DFT results

a-SiO₂ with OH coverage of 4.1 nm⁻², C atom (in C4H10AlO; bonded to H, O and 2 C) of reacted AlMe2(OiPr) (split into C4H10AlO (on O) and CH3 (on Si)), θ = 0.69 nm⁻²
functional: PBEsol ΔSCF on r2SCAN+rVV10 geometries
remark: not checked against measurements; one small patch, and a learned potential made the glass; the surface is metastable, as it has a lower form; other products may be lower
core-level C 1s binding-energy shift (relative to C bonded to H, O and 2 C in gaseous AlMe2(OiPr)): 0.20 eV